First-principles data

When the Σ37 (43-70) twin boundary in WC-type TaN is calculated with LAK + Landauer transport (remark: the same calculation in r2SCAN missed its lab check on pure metals' clean boundaries; sensitive to the cell, as the crystal has few channels), the specific resistance is 835 fΩ m², the mean electron reflection probability is 96.0 % and the Landauer conductance per area is 0.001151 ×10¹⁵ S/m².